Simulation summary

Formula, Case, Method, Remark, Result
one HF molecule on free-standing monolayer h-BN with a ten-atom hole (two fused rings) whose 8 rim atoms each carry one H, "the relaxed defect's two sides differ, and one is called the upper", HSE06-D3(BJ) on r2SCAN+rVV10 geometries, "r2SCAN+rVV10 missed its lab check on the few such cases measured; partly strain, at r2SCAN+rVV10's lattice constant; only a gas that has settled in a well meets a barrier", energy relative to the free gas (at the transition state for passing through) -0.201 eV
one H2 molecule on free-standing graphene with a single C vacancy, -, r2SCAN+rVV10, "r2SCAN+rVV10 missed its lab check on the few such cases measured; one such state, which may not be the lowest", energy relative to the free gas (dissociated and chemisorbed) -3.24 eV